Crystal, System, Functional, Remark, Result
wurtzite AlN with Ca on 8.33% of the cation sites and Ti on 8.33% of the cation sites, "(0001) film at -3% biaxial strain, one quasi-random Al40Ca4Ti4N48 cell", DFT-LDA, not checked against measurements, cell length a 3.067 Å; cell length c 5.097 Å
amorphous InGaZnO_x (In/Ga/Zn molar ratio 1/1/2), "O atom (bonded to 2 In and 2 Zn; 4.00 Å from the defect) at an O vacancy holding one H (charge +1; as H on metal; the missing O was bonded to 2 Ga and 1 Zn; nearest metals Ga at 1.7 Å, Ga at 1.9 Å, Zn at 2.0 Å, In at 3.2 Å and Zn at 3.4 Å)", r²SCAN, "not checked against measurements; a learned potential made the glass; without the cell's charged background, about 0.2 eV higher per unit of positive charge; with the core hole its sign may differ", "initial-state O 1s core-level shift (CLS) from the mean O binding energy in the defect-free film -0.24 eV; initial-state contribution to the O 1s binding energy shift, referenced to the same atom with no defect present -0.02 eV"